{"compound": "BiMg₂VO₆", "space_group": "Cmcm, No. 63", "method": "r2SCAN", "atomic volume [A^3/atom]": 13.3}
{"compound": "Ca₃Ni₄Sn₄", "space_group": "I4̄3m, No. 217", "method": "r2SCAN", "magnetic moment [μ_B/atom]": 0.13}
{"compound": "ZrSiTe4", "space_group": "Cmc21", "method": "vdW-DF3-opt2", "atomic volume [A^3/atom]": 28.6}
{"compound": "Ba2HoBiO6", "space_group": "Fm-3m", "method": "r2SCAN", "heat of formation [eV/atom]": -2.69}
{"compound": "CaSn₂P₂", "space_group": "P6₃/mmc, No. 194", "system": "phosphorus vacancy (V_P)", "method": "the study of a defect in DD-RSH-CAM (with r2SCAN+rVV10's lattice and size correction)", "DD-RSH-CAM acceptor ionisation energy of the defect, measured from the valence band edge [eV]": 0.62, "ΔE between deepest V_anion level and nearest band edge (DD-RSH-CAM) [eV]": 0.30, "DD-RSH-CAM donor ionization energy [eV]": 0.56}
{"compound": "YIr₂P", "space_group": "Pnma, No. 62", "method": "r2SCAN", "atomic volume [A^3/atom]": 16.4}
{"compound": "AgAl₂", "space_group": "I4/mcm, No. 140", "method": "r2SCAN", "atomic volume [A^3/atom]": 17.4}
{"compound": "SrAu₂", "space_group": "Imma, No. 74", "method": "r2SCAN+rVV10", "elongation of the crystal's equilibrium form": 1, "degree of flatness of the equilibrium particle shape": 1.24, "fraction of the Wulff shape covered by the predominant {hkl} family [%]": 48, "surface energy weighted by Wulff facet area fractions [J m-2]": 0.869, "E_form (5 nm NP) [eV/atom]": -0.587, "sphericity of the equilibrium crystal shape": 0.93}
{"compound": "Sr₃MgIrO₆", "space_group": "R3̄c, No. 167", "method": "r2SCAN", "elongation of the crystal's equilibrium form": 1.24, "degree of flatness of the equilibrium particle shape": 1, "fraction of the Wulff shape covered by the predominant {hkl} family [%]": 46, "surface energy weighted by Wulff facet area fractions [J m-2]": 1.159, "E_form (5 nm NP) [eV/atom]": -2.376, "sphericity of the equilibrium crystal shape": 0.94}
{"compound": "Ag2CdSiSe2S2", "space_group": "C2", "method": "HSE06", "computed band gap [eV]": 1.77}
{"compound": "Nd6Ge3Se14", "space_group": "P3", "method": "HSE06", "remark": "4f levels left out", "computed direct gap Eg^dir [eV]": 1.88, "computed band gap in the presence of spin-orbit coupling [eV]": 1.74}
{"compound": "InGaTeSe", "space_group": "P-6m2", "method": "r2SCAN", "high-frequency dielectric constant ε∞ (r2SCAN)": 8.08}